Calculated properties

WC predicts that SrPd3PtAg in R3m (remark: doubtful: it includes the strain energy of another functional's geometry) has an energy of mixing from SrPd4Ag and SrPt4Ag in the F-43m structure of -1.568 meV/atom.